Computed values

Calculations on PdFe3Sb4 in P6_3/mmc with DFT-PBEsol yield an average volume per atom of 17.6 Å^3/atom.
Calculations on ZnY2SrO5 in P2_1/m with r2SCAN+rVV10 yield an average volume per atom of 14.2 Å^3/atom.
Calculations on Rh6CoFe7 in R-3 with DFT-r2SCAN yield an average volume per atom of 13.1 Å^3/atom.
Calculations on RuFe3Ba2Ge4 in C2 with DFT-r2SCAN yield an average volume per atom of 21.5 Å^3/atom.
With r2SCAN+rVV10, we obtain for TiCo3S5 in P-3m1 an average volume per atom of 15.1 Å^3/atom.
With r2SCAN+U, we obtain for NiIrO4 in P-421m an average volume per atom of 10.1 Å^3/atom.
With r2SCAN+rVV10, we obtain for Ca2SBr2 in P-3m1 an average volume per atom of 28.1 Å^3/atom.
Calculations on Zn2N in P-3m1 with DFT-r2SCAN yield an average volume per atom of 12.6 Å^3/atom.
With DFT-r2SCAN, we obtain for MoIrAl3 in P213 an average volume per atom of 15.4 Å^3/atom.
Calculations on CuScO in R3 with DFT-r2SCAN yield an average volume per atom of 13.1 Å^3/atom.
Calculations on Ni2ZrO5 in P21/c with r2SCAN+U yield an average volume per atom of 10.4 Å^3/atom.
Calculations on NiSiO3 in P-62m (treated as non-magnetic) with r2SCAN+U+rVV10 yield an average volume per atom of 12.8 Å^3/atom.
Calculations on BaY2TiO6 in Pnma with DFT-r2SCAN yield an average volume per atom of 15.3 Å^3/atom.
With DFT-r2SCAN, we obtain for ReInO4 in I4_1md an average volume per atom of 11.9 Å^3/atom.
Calculations on In11Ni2Co5 in C2 with DFT-r2SCAN yield an average volume per atom of 18.1 Å^3/atom.
Calculations on Ti2Mo3Al5 in C2/m with DFT-r2SCAN yield an average volume per atom of 15.3 Å^3/atom.